Formula	Symmetry	Case	Functional	Remark	Result
rhombohedral NiAl$_3$	R$\bar{3}$m	(0001)-plane biaxial strain: -1.5%	DFT-PBEsol	doubtful	strain energy per atom 3.940 meV/atom
monoclinic ordered MnSi$_{0.5}$Ge$_{0.5}$	P2$_1$	[100]–[010] shear strain: +3.38%	MACE-MPA-0 (machine-learned potential)	-	strain energy per atom 4.255 meV/atom; shear stress component 3.204 GPa
trigonal ordered Ge$_{0.75}$Si$_{0.25}$	P3m1	+3.6% uniaxial deformation along [11$\bar{2}$0]	Tersoff (force field)	-	strain energy per atom 12.51 meV/atom; σ (uniaxial, tension positive) 5.051 GPa
tetragonal HfTiVN$_3$	I4mm	(001)-plane biaxial strain: +0.5%	MACE-MPA-0 (machine-learned potential)	-	strain energy per atom 0.821 meV/atom; direction-averaged in-plane stress σ$_{ip}$ (positive for tension) 2.529 GPa